According to optB88-vdW, Mg2C (Fm-3m) has an electron effective mass m* of 0.26 m0.
According to r2SCAN+D3(BJ), tetragonal AsH4Br (P4/nmm, tetragonal) has an electron effective mass m* of 0.61 m0.